With r²SCAN, we obtain for SnSb3 (tin antimonide) (R-3m) a ΔEf of 0.01 eV/atom. With r²SCAN+rVV10, we obtain for K2ZnNi3Se4 (potassium zinc nickel selenide) (C2) a theoretical energy band gap of 0.42 eV. With r²SCAN, we obtain for HfVC (hafnium vanadium carbide) (P4/nmm) a rigidity modulus of 139 GPa and a modulus of elasticity in tension of 337 GPa. Calculations on KIn(CN2)2 (C2/m) with HSE yield a theoretical smallest direct gap of 3.85 eV. Calculations on Li3InP2 (I-42d) with r²SCAN yield a calculated density of 3.03 g/cc, an E_compound − E_competing phases of -54 meV/atom and an energy of cohesion of 3.03 eV/atom. With GGA-PBE, we obtain for intermetallic Sr8LaRh (R-3m) a total magnetic moment per atom of 0.00 μ_B/atom. With HSE, we obtain for Tl2LuYTe4 (thallium lutetium yttrium telluride) (I-42m) a theoretical energy band gap of 1.57 eV. Calculations on Y2Fe2Ga2C (yttrium iron gallium carbide) (C2/m) with r²SCAN yield a ΔEf of -0.46 eV/atom. Calculations on AlZnPSe (Pmn2_1) with r²SCAN yield a calculated density of 3.83 g/cc, an E_compound − E_competing phases of 46 meV/atom and an energy of cohesion of 3.50 eV/atom. With r²SCAN, we obtain for OsP4 (osmium phosphide) (C222_1) a total magnetic moment per atom of 0.00 μ_B/atom. Calculations on intermetallic Ti2Cu2Sn (P4/mbm) with r²SCAN yield a ΔEf of -0.17 eV/atom. With r²SCAN, we obtain for ScPtAs (scandium platinum arsenide) (Pnma) a ΔEf of -1.19 eV/atom.